When an O atom (bonded to 2 In and 1 Ga; 3.70 Å from the defect) at interstitial H (charge -1; as H on metal; nearest metals Ga at 1.8 Å, In at 2.0 Å, Ga at 2.9 Å, In at 2.9 Å and In at 3.0 Å) in non-crystalline InGaZnO4 is calculated with r2SCAN meta-GGA (remark: such values missed their lab check; a learned potential made the glass; usually not the lowest form at this charge), the quadrupole coupling C_Q of ¹⁷O is 3.35 MHz and the field-gradient asymmetry η is 0.33.
When an O atom (bonded to 3 In and 1 Ga; 2.93 Å from the defect) at an O vacancy holding one H (charge +1; as H on metal; the missing O was bonded to 3 In and 1 Zn; nearest metals In at 2.0 Å, In at 2.2 Å, Zn at 2.3 Å, In at 2.4 Å and Zn at 3.2 Å) in amorphous indium gallium zinc oxide with an atomic ratio of In:Ga:Zn = 4:1:1 is calculated with LAK on r2SCAN geometries (remark: such values missed their lab check; a learned potential made the glass), the quadrupole coupling C_Q of ¹⁷O is -2.97 MHz.
We ran LC-ωPBE-D3(BJ)/SMD//B3LYP-D4 on the SiH2(SiH2)3 + HF2⁻ reaction in water (Si-Si cleavage at SiH2-SiH2, ring cluster model of a-Si) (extra explicit waters: 3, etchant: 1 M, mechanism: associative) (remark: this method missed its lab check) and found that its Gibbs energy barrier at 25 °C (largest rise from the reactants or any minimum reached first) is 71.8 kJ/mol and its log10 of the Eyring rate per bond in s⁻¹ (25 °C, 1 mol/L of etchant) is 0.2.
When calcium-doped Hf0.5Zr0.5O2 in the polar Pca2_1 phase, Ca on 3.12% of cation sites with compensating V_O on 1.56% of O sites ((111) film, 0% biaxial strain, Zr16Hf15CaO63 SQS cell, single domain, axis 1 = long axis, axis 3 ∥ P (fluorite reference)) is calculated with r2SCAN+rVV10, the clamped-ion piezoelectric constant e33 is 0.60 C/m², the internal-strain part of the piezoelectric constant e33 is -1.97 C/m² and the clamped-ion elastic constant C33 is 430 GPa.
When Cr_Al in L12 scandium trialuminide [Pm-3m, cubic] is calculated with r2SCAN meta-GGA (remark: not checked against measurements), the relaxation volume is 2.3 Å³, the local moment on the solute is 3.6 μB, the change in the total moment from the defect is 4.0 μB, the slope of the formation energy with tensile biaxial strain in the (001) plane (minimum over orientations) is -23 meV/%, the slope of the formation energy with tensile biaxial strain in the (001) plane (maximum over orientations) is -19 meV/% and the slope of the formation energy with tensile strain under uniaxial stress along [100] (minimum over orientations) is -12 meV/%.
We ran transition-state theory on rev-vdW-DF2//r2SCAN+rVV10 on the reaction [C4H9S]* + Ru(dmpd)2 → dmpd* + [C4H9S]Ru(dmpd) (Ru(dmpd)2 = bis(2,4-dimethylpentadienyl)ruthenium) at a full inhibitor layer of butanethiol (bound by BuSH → C4H9S* + ½ H2; 5.7 per nm²), less one molecule per cell, on bare (0001) face of ruthenium (1.57 nm² surface unit cell, gas-phase pressure of 10 Pa) (remark: not checked against measurements; from a constrained structure, not a true saddle; with estimated vibrations) and found that its log10 of the rate constant of the reaction from the adsorbed state in s⁻¹ (250 °C) is -48.4.
When [Hf(NO2)(OH)3(H2O)2]⁰(aq) (distorted octahedral, singlet, ligand bound by 1 O; ligand, in any protonation state: nitrite) is calculated with B3LYP-D4/C-PCM with no outer waters, the bond length from Hf to the ligand's O is 2.280 Å, the shortest bond length from Hf to hydroxide is 1.993 Å, the longest bond length from Hf to hydroxide is 1.999 Å, the shortest bond length from Hf to water is 2.279 Å and the longest bond length from Hf to water is 2.329 Å.
When vacancy-compensated Al-doped ZrO2 in the antipolar Pbca structure, 6.25% Al on cation sites, 1.56% V_O on O sites (in-plane lattice fixed to the polar phase's (001) plane at -1% biaxial strain, most stable orientation of this phase, one Zr30Al2O63 special quasirandom structure) is calculated with HSE06 on r2SCAN+rVV10 geometries (remark: not checked against measurements), the energy relative to the polar Pca21 film is 8.2 meV per formula unit.
When the reaction GaMe3 → GaMe2* + Me* (dissociative adsorption) on bare β-Si3N4(0001) (periodic cell with a 1.50 nm² cross section) is calculated with HSE06-D3(BJ)//r2SCAN+rVV10 (remark: not checked against measurements), the reaction energy (from the separated reactants to the product) is -4.22 eV.
When Si–Ge bond cleavage in SiH2(GeH3)-GeH3 (a cluster model of SiGe) by H2F3⁻ in aqueous solution (extra explicit waters: 3, etchant: 1 M, mechanism: associative) is calculated with LC-ωPBE-D3(BJ)/SMD//B3LYP-D4 (remark: this method missed its lab check; no saddle was found, so a constrained structure stands in for it), the Gibbs energy of the second transition state relative to the separated reactants (Si-Ge breaks, 25 °C) is 112.2 kJ/mol.
We ran ωB97M-V//ωB97X-D3(BJ) on gaseous SiF2BrI (name: bromodifluoroiodosilane) and found that its I 5p share of the orbital emptied by vertical ionization is 85 %, its Br 4p share of the orbital emptied by vertical ionization is 13 % and its root-mean-square radius of the orbital emptied by vertical ionization is 1.9 Å.
We ran HSE06 hybrid DFT on interstitial H near the Si3N4/Si(001) interface (within amorphous Si3N4, 1.5 Å off interface 1, attached to 1 N in charge state q = +1, to 1 Si in charge state q = -1) (remark: one site in one model) and found that its net spin moment (charge state +1) is 0.00 μB, its length of the H atom's shortest bond, to N (charge state +1) is 1.021 Å and its intrinsic atomic orbital (IAO) charge of the H atom (charge state +1) is 0.33 e.
We ran HSE06 hybrid DFT on O-vacancy defect near the interface between Al2O3 and Al0.25Ga0.75N(0001) (Ga-face (0001) Al0.25Ga0.75N/a-Al2O3 interface 1, site 2.7 Å into the Al2O3, bonded to 4 Al) (remark: one site in one model) and found that its net spin moment (charge state +2) is 0.00 μB and its shortest distance across the vacancy, Al-Al (charge state +2) is 2.68 Å.
We ran r2SCAN-D4//ωB97X-D3(BJ) on the unimolecular decomposition of AsF5(g) to AsF4(g) and F(g) (remark: not checked against measurements) and found that its bond dissociation energy at 0 K is 4.18 eV.
When AlHMe2 adsorbed on Si0.5Ge0.5(100)-(2×1), with one H on each dimer atom (coverage 0.82 per nm², intact) is calculated with ωB97M-V//r2SCAN+rVV10 (remark: not checked against measurements; one random arrangement of the alloy; counts from the monomer, though the vapour can be largely dimers), the adsorption energy (negative if bound) is -0.80 eV.
When AlH2Cl(ads) → AlHCl(ads) + H(ads) on the W(110) surface is calculated with harmonic transition-state theory on RPBE//rev-vdW-DF2, the log10 of the forward rate constant in s⁻¹ (200 °C) is 12.8, the log10 of the forward rate constant in s⁻¹ (300 °C) is 12.9, the log10 of the forward rate constant in s⁻¹ (400 °C) is 12.9, the log10 of the backward rate constant in s⁻¹ (300 °C, per site at unit coverages) is 11.2 and the log10 of the reaction probability per collision from the gas (300 °C) is 0.0.